Calculated properties

VWAs₂ (Pmc2₁, orthorhombic) / HSE06 / energy of formation -0.35 eV per atom
MnGeO₃ (R32, rhombohedral) / HSE06 (remark: not the ground state) / largest spin moment on one atom 4.322 μB [experiment: MnGeO3 (orthorhombic, Pbca): ordered moment = 4.27 μB (for Mn, 1.1 K, Mn II site)]
TiMoCo₁₀ (R3̄, rhombohedral) / r2SCAN (remark: doubtful) / theoretical band gap 0.00 eV
Ba₃As₂Sb (P6̄2m, hexagonal) / HSE06 / theoretical band gap 0.75 eV